Formula	Symmetry	Functional	Remark	ΔE<sub>f</sub> [eV/atom]
Ti<sub>8</sub>PdAuZn<sub>2</sub>	I4/mmm, No. 139	DFT (PBEsol)	-	-0.30
WCrS<sub>6</sub>	P4/nmm, No. 129	LAK	doubtful: it includes the strain energy of another functional's geometry	0.05